Calculated properties

PBEsol run on AlIn3P4 (Amm2) (remark: doubtful) finished: ε∞ (isotropic average) = 10.38, static refractive index n(0) averaged over directions = 3.221
PBE run on AlSb (F-43m), (110) surface, 10.9 Å film finished: E_vac − E_VBM = 4.84 eV; vs measured: ionisation energy 5.22 eV (single crystal, (110) face, 2e+17 carriers per cm³, 300 K, p-type, photoemission threshold)
r²SCAN run on CdHg2SeTe2 (P3m1), antimony incorporated on the selenium sublattice, 1 in 4 (remark: doubtful) finished: total spin moment ms of the cell = 0.334 μ_B, max. atomic spin moment ms = 0.041 μ_B
HSE06 run on AsGa2In2P3 (R3m), neutral indium-on-arsenic antisite defect, 32-atom cell finished: computed electronic gap between occupied and empty levels = 0.000 eV
r2SCAN+rVV10 run on Mo3ReS4Te4 (Pm) finished: DOS within ~0.4 eV of EF = 0.238 states/eV per atom
LDA run on akimotoite (magnesium metasilicate) (R-3) finished: a = 4.701 Å, unit-cell edge length c = 13.42 Å, density = 3.893 g/cm³, avg. NN distance rNN = 1.800 Å, shortest interatomic distance d_min = 1.756 Å; vs measured: a = 4.728, c = 13.559 Å (ilmenite type), density 3.81 g/cm³ (ilmenite type, from unit cell)
PET-OMat-S (machine-learned potential) run on S2Se2SnV (Pm) (remark: doubtful: it includes the strain energy of another functional's geometry) finished: ΔHf = -0.46 eV atom⁻¹
PBE run on MnP-type platinum silicide, (010) surface plane, 3.6 Å film finished: vacuum work function = 5.06 eV; vs measured: PtSi (Pnma): work function 5.4 eV (approximate mid-value of reported values)
CHGNet 0.3.0+D3(BJ) (machine-learned potential) run on MoO4W (Cm) finished: atomic volume = 12.5 Å³/atom
PBE run on TiIrO4 (Cmmm), (100) surface, 9.5 Å film (remark: doubtful: it includes the strain energy of another functional's geometry) finished: surface energy σ = 1.36 J/m²
RPBE run on AlAs2Ga3N2 (Cmm2), neutral missing gallium atom (site 2 of 2), 32-atom cell (remark: doubtful) finished: DOS within ~0.4 eV of EF = 0.175 states/eV per atom
PBE run on Co4SiV (Pmc2_1) (remark: doubtful: it includes the strain energy of another functional's geometry) finished: ΔHf = -0.28 eV atom⁻¹
PBE run on BTO (Cmm2), neutral missing barium atom, under +2.4% of biaxial strain in the (110) plane, 30-atom cell, from the pure elements (remark: doubtful) finished: E_f = 8.48 eV
LDA run on AgTi3 (P6_3/mmc), (0001) surface plane, 9.6 Å film finished: vacuum work function = 4.48 eV
MACE-MPA-0 (machine-learned potential) run on CoCu (P-6m2) finished: lowest zone-centre optic mode frequency (negative when imaginary) = 109.6 cm⁻¹
RPBE run on B2 CaCd (Pm-3m), (110) surface, 10.7 Å film (remark: doubtful) finished: DOS within ~0.2 eV of EF = 0.751 states/eV per atom